Computed values

Compound  Space group  System  Functional  Result
alpha-Al2O3  R-3c  Zn on Al's site next to interstitial Cu, charge +1, spin 1/2, about C1 symmetry, nucleus: O with 3 Al at 1.86 to 2.07 Å, 1 Cu at 1.95 Å and 1 Zn at 2.13 Å, 1.95 Å from the atom with the most spin  HSE06  ¹⁷O isotropic hyperfine coupling constant -34.8 MHz; anisotropic part b of the ¹⁷O hyperfine interaction (A∥ = a_iso + 2b) -15.4 MHz; integrated spin magnetization in the atom's Voronoi volume 0.080 electrons; local s-channel spin population (PAW-sphere projection) 0.005 electrons; p-orbital spin population in the atom's PAW sphere 0.070 electrons
ordered Hf0.5Zr0.5O2  Pc  point defect W_Hf, polar orthorhombic phase, Hf and Zr in alternate (001) planes, charge +1, spin 1/2, about C1 symmetry, nucleus: O with 1 W at 1.93 Å, 1 Hf at 2.23 Å and 1 Zr at 2.24 Å, 1.93 Å from the atom with the most spin  PBEsol on HSE06 geometries  ¹⁷O isotropic hyperfine coupling constant 1.97 MHz; anisotropic part b of the ¹⁷O hyperfine interaction (A∥ = a_iso + 2b) -8.73 MHz; quadrupolar coupling constant χ of oxygen-17 3.53 MHz; integrated spin magnetization in the atom's Voronoi volume 0.065 electrons